Compound  Space group  System  Functional  MLIP migration energy for three-dimensional vacancy-mediated O diffusion [eV]
Bi2NiO4  P4/ncc  ion: O, by: vacancy, directions: 3  a learned potential (on structures that it relaxed and DFT didn't)  0.74
NaNbO3  R3c  ion: O, by: vacancy, directions: 3  a learned potential (on structures that it relaxed and DFT didn't)  0.48
double perovskite Ba2NiMoO6  Fm-3m  ion: O, by: vacancy, directions: 3  a learned potential (on structures that it relaxed and DFT didn't)  1.40